Simulation summary

## a-In2O3, O atom (bonded to 4 In at 2.14 to 2.29 Å) (the lower in coupling of 2 such), quenched sample no. 5, free of defects
r2SCAN with semicore states results
remark: such values missed their lab check; a learned potential made the glass
quadrupole coupling C_Q of ¹⁷O: -0.53 MHz

## rutile germanium(IV) oxide (P4_2/mnm, No. 136), Hg_{Ge} defect, charge -1, spin 1/2, about D2h symmetry, nucleus: O with 2 Ge at 1.78 Å and 1 Hg at 2.15 Å, 2.15 Å from the atom with the most spin, mean of 2 alike
r2SCAN on HSE06 geometries results
remark: in a test radical the isotropic part was over 25% off the all-electron value
isotropic ¹⁷O hyperfine coupling a: 13.4 MHz
axial ¹⁷O hyperfine coupling b (A∥ = a + 2b): 0.35 MHz

## Pt(111) (clean surface), ordered monolayer of the amine C4H11N (R-NH2 → RNH2*, R = butyl)
optB88-vdW on rev-vdW-DF2 geometries results
remark: not checked against measurements; a small difference, which magnifies errors
reaction energy per added molecule (on going from 3.75 to 4.28 per nm², negative if favourable): -0.7 eV
reaction energy per added molecule (on going from 4.28 to 5.00 per nm², negative if favourable): -1.1 eV

## β-Si3N4(10-10) with 4.5 NH2 and 4.5 NH per nm², band of the Si-N stretch of NH2 bonded to Si (2 modes per cell) at the reacting site before the step N-H* + SiMe3(NMe2) → N-SiMe3* + HNMe2, 1.3 nm² cell
rev-vdW-DF2 results
remark: not checked against measurements
infrared intensity (per cell, field normal to the surface): 58 km/mol

## the reaction Al(N(CH3)2)3* → Al(N(CH3)2)2* + N(CH3)2* on Al-terminated RuAl(100) precovered with 1.9 (EtCp) per nm², 1.61 nm² cell
harmonic transition-state theory on rev-vdW-DF2 results
remark: this method missed its lab check on clean surfaces' barriers; the layer has a lower arrangement that the search missed; the layer rearranges into a higher form than its reference, and a lower one may exist; the search may have missed a lower arrangement of the layer; may be too fast, as any rise to the separated fragments isn't counted
log10 of the reaction probability per collision from the gas (300 °C, if the layer doesn't block it): 0.0

## aluminium nitride, Cr_{Al} defect, charge +1, spin 1, about C3v symmetry, nucleus: Al with 4 N at 1.88 to 1.93 Å, 3.13 Å from the atom with the most spin, mean of 6 alike
DD-PBE0 on HSE06 geometries results
remark: the isotropic part lacks core polarization
isotropic ²⁷Al hyperfine coupling a: 7.40 MHz
axial ²⁷Al hyperfine coupling b (A∥ = a + 2b): 0.95 MHz

## 4H-carborundum, Mg_{Si}-P_{C} associate, 4H polytype, charge 0, spin 1/2, on the quasi-cubic site of C and the quasi-cubic site of Si, about Cs symmetry, nucleus: P with 3 Si at 2.13 to 2.15 Å and 1 Mg at 2.34 Å, part of the defect, 3.22 Å from the atom with the most spin
DD-PBE0 on HSE06 geometries results
remark: rough, as it's sensitive to the k-mesh; the isotropic part lacks core polarization
isotropic ³¹P hyperfine coupling a: 38.2 MHz
axial ³¹P hyperfine coupling b (A∥ = a + 2b): 12.7 MHz

## anatase (titanium(IV) oxide), Bi_{Ti} defect, charge 0, spin 1/2, about D2d symmetry, nucleus: O with 3 Ti at 1.88 to 2.04 Å, 4.35 Å from the atom with the most spin, mean of 4 alike
HSE06 results
remark: this charge is never the stable one
net p spin on the atom (in its PAW sphere): 0.010 electrons

## cubic yttrium sesquioxide (Ia-3, No. 206), Si_{Y}-V_{O} associate, charge +2, C1 symmetry, local vibrational mode: the 3rd highest of 4, mainly a stretch of O-Si
HSE06 at r2SCAN's lattice results
remark: its lab check passed, but had no case like this
harmonic wavenumber: 767 cm-1

## gaseous borazine
binary-encounter-Bethe (BEB) theory on Hartree-Fock orbitals with an ωB97M-V threshold results
remark: this method missed its lab check
peak total electron-impact ionization cross section: 12.1 Å²

## adsorbate-free Pd (111) facet, C atom (in C6H14NSi; bonded to H, N and 2 C; one of 2 alike) of reacted SiH3(NiPr2) (split into C6H14NSi (on Pd) and 3 × H (on Pd)), surface coverage 0.95 nm⁻²
RPBE ΔSCF on r2SCAN+rVV10 geometries results
remark: not checked against measurements; other products may be lower; the hole is probably overscreened in this small cell; a charge-transfer final state, so the main line may lie higher
core-level C 1s binding-energy shift (relative to C bonded to H, N and 2 C in gaseous SiH3(NiPr2), after adding the adsorbate-free surface's work function): -0.35 eV

## low-density amorphous structure of InGaZnO4 at 5.53 grams per cubic centimetre, O atom (neighbours Ga at 1.89 Å (which has 4 O), In at 2.06 Å (5 O), In at 2.16 Å (6 O)), non-defective cell, melt-quench realization 6, spectrum broadened by 1 eV, photon energies calibrated using the experimental ZnO peak
LAK with a full core hole on r2SCAN geometries results
remark: such values missed their lab check; a learned potential made the glass
onset of the O K-edge absorption (where the cross-section reaches 0.25 Mb): 531.63 eV
centroid of the O K-edge absorption (over 528 to 548 eV): 538.28 eV
peak energy of the O K-edge absorption (1st of 3 peaks): 533.3 eV
peak energy of the O K-edge absorption (2nd of 3 peaks): 536.5 eV
peak energy of the O K-edge absorption (3rd of 3 peaks): 545.8 eV

## P42/nmc-phase ZrO2 whose cation sites are 3.12% Y and whose anion sites are 1.56% Cl, cell and ions relaxed to zero stress, single Zr31YO63Cl SQS cell
r2SCAN+rVV10 results
remark: the tetragonal cell is distorted, and is tetragonal only on average; the cell is held, and may deform if free
mean Born effective charge of Y: 4.01 e
mean Born effective charge of Zr: 5.40 e
mean Born effective charge of O: -2.70 e
mean Born effective charge of Cl: -1.22 e

## β-gallium sesquioxide, Ni_{Ga} defect, q = +1 defects on Ga(oct) sites at 1E20/cm³, excl. free-carrier scattering, directional avg.
r2SCAN + T-matrix and Boltzmann transport results
remark: this method missed its lab check on dopants that give free carriers; the defect's scattering is probably a little low; the change in the bonds probably reaches beyond the atoms calculated
lattice thermal conductivity at 300 K (with only the defect's force-constant change): 17.6 W/(m K)

## platinum dialuminide (Fm-3m, No. 225), V_Al–Cl complex, 4 Pt and 6 Al around the chlorine atom
PBEsol on rescaled r2SCAN geometries results
remark: not checked against measurements; the lowest interstitial has a host atom off its site, which may take a high barrier to reach; in the undisturbed crystal it would dissolve less, bind to vacancies much more strongly and perhaps move faster
binding energy of interstitial Cl to the vacancy (positive if they attract, without zero-point energy): 0.76 eV
binding energy of interstitial Cl to the vacancy (positive if they attract, with zero-point energy from r2SCAN): 0.76 eV

## gaseous Ge(hmds)2⁻, doublet, anion of: bis(bis(trimethylsilyl)amido)germanium
ωB97X-D3(BJ) results
zero-point energy: 12.507 eV

## amorphous In-Ga oxide (In:Ga = 1:2), Ga atom (bonded to 4 O; 3.13 Å from the defect) at an O vacancy holding two H (charge +2; as one H on metal and a hydroxyl; the missing O was bonded to 3 Ga; nearest metals Ga at 1.8 Å, Ga at 2.3 Å, Ga at 2.7 Å, Ga at 3.0 Å and Ga at 3.0 Å)
r2SCAN results
remark: not checked against measurements; a learned potential made the glass; without the cell's charged background, about 0.2 eV higher per unit of positive charge; with the core hole its sign may differ
initial-state Ga 1s binding-energy shift (relative to its element's mean in the defect-free film): 0.28 eV
initial-state Ga 1s binding-energy shift (relative to the same atom without the defect): 0.03 eV

## amorphous indium zinc oxide with an atomic In:Zn ratio of 1:1, In atom (bonded to 4 O and 1 H; to 5 O without the defect; 1.83 Å from the defect) at an O vacancy holding one H (charge +1; as H on metal; the missing O was bonded to 1 In and 3 Zn; nearest metals In at 1.8 Å, Zn at 2.1 Å, Zn at 2.3 Å, Zn at 3.1 Å and Zn at 3.3 Å)
r2SCAN results
remark: not checked against measurements; a learned potential made the glass; includes a lasting rearrangement of the glass; without the cell's charged background, about 0.2 eV higher per unit of positive charge; with the core hole its sign may differ
initial-state In 1s binding-energy shift (relative to its element's mean in the defect-free film): 0.57 eV
initial-state In 1s binding-energy shift (relative to the same atom without the defect): 0.62 eV

## gaseous Fe(C17H23)2 (C17H23 has SMILES CC(C)(C)c1c[c-](C(C)(C)C)c2ccccc12), from the crystal with space group P21/c, 4 formula units per primitive cell
r2SCAN on an unrelaxed geometry taken from a crystal results
energy of the S = 1 state relative to the S = 0 state: 77 kJ/mol
energy of the S = 2 state relative to the S = 0 state: 143 kJ/mol

## PtF6···CH3SH precursor complex on the gas-phase protolysis pathway to Pt(CH3S)F5 + HF, on the triplet surface
ωB97X-D3(BJ) results
entropy at 298 K and 1 bar relative to the separated reactants: -123.5 J/(mol K)
total Hirshfeld charge on the first reactant's atoms: -0.45 e
net spin population on the first reactant's atoms: 1.00

## In3AlAs4 (P-43m), Sc on Al's site, an ordered alloy, in the growth that favours it most, with chemical potentials relative to the elements of -2.51 eV for Sc and -0.49 eV for Al
r2SCAN+rVV10 with HSE06 band edges results
remark: not checked against measurements
formation energy with Fermi level at valence band top (charge 0): 1.23 eV
formation energy with Fermi level in mid gap: 1.23 eV

## MgO (Fm-3m), Co on Mg's site, net spin 0 μB at charge +1 and 1 μB at charge 0, in a metastable form at charge 0
r2SCAN results
remark: the spin is unsure; a lower electronic state was found; such values missed their lab check
emission width at 0 K (electron capture at charge +1): 0.81 eV

## gaseous In2(dmae)2(Me)4 in the saturated vapor over solid In2(dmae)2(Me)4, molecular crystal, space group Pna21
r2SCAN+rVV10//rev-vdW-DF2 results
remark: the same calculation in rev-vdW-DF2 missed its lab check on differences between like compounds; melting and decomposition are ignored
mole fraction (at the temperature where the vapor pressure is 1 Torr): 1

## interstitial H near the interface of nitrided SiO2 on 4H-SiC(11-20), 4.9 Å into the amorphous SiO2 from interface 2, bonded to 1 O at charge +1, bonded to 1 Si at charge -1
r2SCAN results
remark: one site in one model; a metastable level in HSE06; its depth differs with its charge; the same calculation in HSE06 missed its lab check
transition level above valence band of 4H-SiC (0/-1): 1.21 eV